Q: What does r2SCAN give for a neutral W interstitial in Li2WF6 in P-31m (27-atom cell) (remark: doubtful: the average over energy may be far from the value at the Fermi level itself, and can even change the other way)?
A: The density of states within about 0.4 eV of the Fermi level is 0.500 states/eV per atom.

Task: estimate the LDA result for tetragonal CaFeSn3 in #107.
Answer: density of states within about 0.2 eV of the Fermi level 0.676 states/eV per atom, spin polarisation near the Fermi level -44.43 % and largest spin moment on one atom 1.539 μB

Q: What does HSE06 give for a neutral Cu interstitial in trigonal RuCu3Al6 in #156 (pure-element reservoirs, 40-atom supercell) (remark: doubtful: it includes the strain energy of another functional's geometry)?
A: The defect formation energy is -0.40 eV.

Task: estimate the PBEsol result for trigonal CoAuIn3 in #156.
Answer: computed band gap 0.00 eV

Task: estimate the HSE06 result for a neutral missing Si atom (next to 3 Si and 1 Sn) in rhombohedral Sn4GeSi3 in #160 (supercell size: 32 atoms) (remark: doubtful: the average over energy may be far from the value at the Fermi level itself, and can even change the other way).
Answer: density of states within about 0.4 eV of the Fermi level 0.212 states/eV per atom

Q: What does HSE06 give for monoclinic MgBe2Se3 in #9?
A: The computed band gap is 3.53 eV.

Task: estimate the LDA result for a (010)-oriented orthorhombic CdHg3ZnSe5 surface in #44 (slab thickness = 8.5 Å).
Answer: computed band gap 0.76 eV

Task: estimate the BEEF-vdW result for a (001) film of RuFeIr3 (approximately 10 Å thick, indexed in the ordered unit cell, with Pt on the outermost Ir sites).
Answer: density of states within about 0.2 eV of the Fermi level 1.215 states/eV per atom, spin polarisation near the Fermi level 6.89 % and largest spin moment on one atom 2.192 μB

Task: estimate the TM result for tetragonal Cs2CdGeTe4 in #121 (remark: doubtful: it includes the strain energy of another functional's geometry).
Answer: energy of formation -0.64 eV/atom

Q: What does BLYP give for a neutral P-on-Mn antisite in trigonal MnPdP in #157 (supercell size: 27 atoms)?
A: The density of states within about 0.4 eV of the Fermi level is 0.617 states/eV per atom, the spin polarisation near the Fermi level is -33.20 %, the net spin moment of the cell is 16.31 μB and the largest spin moment on one atom is 2.538 μB.

Q: What does r2SCAN give for a neutral missing Sn atom in orthorhombic SnSi4C in #44 (supercell size: 30 atoms) (remark: doubtful: the result may have an error that comes from the set-up or the analysis)?
A: The mean outward shift of the defect site's first shell of neighbours is 0.327 Å.

Q: What does r2SCAN give for monoclinic Sr2Zn2InGa5 in #5?
A: The density of states within about 0.4 eV of the Fermi level is 0.305 states/eV per atom and the energy of mixing from SrZnIn3 and SrZnGa3 in the I4mm structure is 9.268 meV/atom.

Q: What does r2SCAN+rVV10 give for the (110) surface of Co2NiAl3 in P4/mmm (8.0 Å film)?
A: The computed band gap is 0.00 eV.

Task: estimate the r2SCAN result for a neutral missing Au atom in tetragonal NiAuIn4 in #123 (supercell size: 24 atoms).
Answer: density of states within about 0.4 eV of the Fermi level 0.419 states/eV per atom

Task: estimate the TASK result for triclinic CrCoTe2Br2 in #2.
Answer: net moment 0.75 μB/atom

Task: estimate the r2SCAN result for hexagonal Pd6Sn2Te in #189.
Answer: lattice constant a 7.453 Å and lattice constant c 3.245 Å

Task: estimate the HISS result for a (010)-oriented monoclinic AgGaSTe surface in #9 (slab thickness = 12.7 Å).
Answer: ionization energy 6.25 eV

Task: estimate the r2SCAN result for the (100) surface of LaSnSe in P4/nmm (8.4 Å film).
Answer: density of states within about 0.2 eV of the Fermi level 0.350 states/eV per atom

Q: What does BLYP give for the (110) surface of Fe4RhPd4 in I4/mmm (11.2 Å film) (remark: doubtful: it includes the strain energy of another functional's geometry)?
A: The surface energy is 1.57 J/m2.

Task: estimate the PET-OMat-S (machine-learned potential) result for a (110)-oriented tetragonal Ni3InAl2 surface in #123 (slab thickness = 4.1 Å).
Answer: surface energy 1.31 J/m2

Q: What does LDA give for a (111)-oriented vacancy-ordered double perovskite Cs2TeBr6 surface (slab thickness = 12.6 Å)?
A: The ionization energy is 6.32 eV.

Task: estimate the r2SCAN result for an I-on-S substitution (next to 4 Cd) in trigonal Cd3Hg2ZnS6 in #156 (1 of 18 replaced).
Answer: lattice constant a 4.160 Å, lattice constant c 20.42 Å, mean distance from the doped site to its 4 nearest neighbours 3.014 Å and change in volume per atom 3.605 %

Task: estimate the HSE06 result for a Sb-on-Se substitution (next to 2 Cd and 2 Hg) in orthorhombic MgCd2HgSe4 in #25 (1 of 16 replaced).
Answer: computed widest gap near the Fermi level 1.012 eV and computed gap between filled and empty levels 0.000 eV

Task: estimate the HISS result for rhombohedral ZnAlPS in #160.
Answer: computed band gap 3.37 eV